DFT results

hybrid DFT (HSE06) run on InGaZnO4 [P2/m], P on O's site, with its cations ordered, on the O site with 3 In + 1 Zn neighbours at a mean 2.12 Å, net spin 1 μB at charge +6 and 0 μB at charge +5 (remark: it has rearranged away from the named sites; one charge is never the lowest (negative U); an unsure charge correction; such energies were too low in their lab check) finished: vertical transition energy for radiative electron capture, initial charge state +6 = 1.68 eV, vertical photoionization energy for hole emission from charge state +6 = 1.34 eV
ωB97M-V/SMD//B3LYP-D4 with no outer waters run on aqueous conversion of [TiF4(H2O)2]⁻ (octahedral, doublet) to [TiF4(H2O)]⁻ (trigonal bipyramidal, doublet), balanced by liquid water (remark: not checked against measurements) finished: ΔG°(25 °C) = 13.4 kJ/mol
scalar-relativistic r2SCAN run on Kr + Bi system (two neutral atoms in free space), lowest electronic state found, the interaction energy over the bare nuclei's repulsion (remark: not checked against measurements; lacks spin-orbit coupling, which matters here) finished: V(r)/[Z₁Z₂e²/(4πε₀r)] at a separation of 1.8 Å = 0.000633, V(r)/[Z₁Z₂e²/(4πε₀r)] at a separation of 2 Å = 0.000363, V(r)/[Z₁Z₂e²/(4πε₀r)] at a separation of 2.2 Å = 0.000218, V(r)/[Z₁Z₂e²/(4πε₀r)] at a separation of 2.4 Å = 0.000145, V(r)/[Z₁Z₂e²/(4πε₀r)] at a separation of 2.6 Å = 0.000107, V(r)/[Z₁Z₂e²/(4πε₀r)] at a separation of 2.8 Å = 6.38e-05
scalar-relativistic MP2 run on Ag + I system (two neutral atoms in free space), lowest electronic state found, spin-unrestricted (remark: less sure, as one determinant describes the pair poorly; unlike r2SCAN's) finished: net unpaired electron count at an internuclear distance of 0.9 Å = 2
DFT (r2SCAN) run on amorphous In-Ga-Zn oxide (In:Ga:Zn = 1:2:1), O atom (bonded to 3 Ga; 3.32 Å from the defect) at an O vacancy holding two H (charge 0; as two H on metals; the missing O was bonded to 3 In; nearest metals In at 2.1 Å, In at 2.1 Å, In at 2.1 Å, Ga at 3.2 Å and Zn at 3.7 Å) (remark: not checked against measurements; a learned potential made the glass; with the core hole its sign may differ) finished: initial-state oxygen 1s core-electron binding energy minus its mean value in the film without defects = 0.73 eV, O 1s binding energy shift in the initial-state approximation, relative to the same atom without the defect = 0.06 eV
DFT (r2SCAN) run on cubic Y2O3 [Ia-3], N on O's site next to interstitial H, in its lowest form at each charge (remark: not checked against measurements) finished: P_min (q = 0), lowest principal value of the elastic dipole tensor P_ij (P > 0 for expansion) = 0.6 eV, P_2 (q = 0), elastic dipole tensor eigenvalue with P_1 ≤ P_2 ≤ P_3 (positive for expansion) = 3.1 eV, largest principal value of the elastic dipole tensor in charge state 0 (positive for lattice expansion) = 6.4 eV
PBEsol ΔSCF on r2SCAN+rVV10 geometries run on amorphous Si3N4 with 4.3 NH2 and 4.3 NH per nm², C atom (in a molecule with no bond to the surface; bonded to H and 2 O) of intact adsorbed HCOOH, coverage 0.86 per nm² (remark: its lab check passed, but had no case like this; one small patch, and a learned potential made the glass; the surface is metastable, as it has a lower form; less sure, as electrons probably drifted into a level that the hole pulls down) finished: C 1s core-level binding energy (CLBE, from the surface's pre-adsorption vacuum level, aligned to one measured peak) = 292.72 eV
DFT (r2SCAN) run on Al3 Ir1 [#194], Al self-interstitial (remark: the lattice has imaginary phonons in one or more functionals; a host atom left its site as it relaxed; may depend on the cell's size; another form has nearly the same energy) finished: ΔV_rel, 192-site supercell = 14.7 Å^3, separation between the defect atom and its nearest Al neighbour = 2.43 Å
transition-state theory on ωB97M-V//r2SCAN+rVV10 run on methylated a-SiO2 representing SiOCH, with surface densities of 2.8 nm⁻² for Si-CH3 and 1.4 nm⁻² for OH, bis(acetylacetonato)dicarbonylruthenium adsorbed, 1.45 nm² cell (remark: not checked against measurements; one patch of a glass that a learned potential made; the slab may have a lower form) finished: Arrhenius parameter E_a of molecular desorption at 250 °C = 1.07 eV, log10(k_des/s⁻¹) for molecular desorption at 150 °C = 7.0, log10(k_des/s⁻¹) for molecular desorption at 250 °C = 9.4, log10(k_des/s⁻¹) for molecular desorption at 350 °C = 11.1, log10(k_des/s⁻¹) for molecular desorption at 450 °C = 12.2
scalar-relativistic LDA run on S + In system (two neutral atoms in free space), lowest electronic state found, relative to the separate atoms (remark: not checked against measurements) finished: interatomic potential energy U(r) at r = 0.7 Å = 503.4 eV, interatomic potential energy U(r) at r = 0.8 Å = 299.8 eV, interatomic potential energy U(r) at r = 0.9 Å = 182.5 eV, interatomic potential energy U(r) at r = 1 Å = 114.7 eV, interatomic potential energy U(r) at r = 1.1 Å = 73.79 eV, interatomic potential energy U(r) at r = 1.2 Å = 47.82 eV
DFT (r2SCAN) run on polar orthorhombic (Pca21) Hf0.5Zr0.5O2 with Ti on 3.12% of the cation sites, stress-free, one quasi-random Zr16Hf15TiO64 cell, lowest unconstrained path found for polarization reversal in 32 formula units (remark: not checked against measurements; its saddle is one of uniform reversal) finished: ferroelectric switching energy barrier = 51.9 meV per formula unit
r2SCAN-D4//ωB97X-D3(BJ) run on gaseous SbOBr2, name: dibromooxoantimony (remark: not checked against measurements; not a one-electron transition, so may not be a spectrum's first strong band) finished: vertical ionization potential = 9.98 eV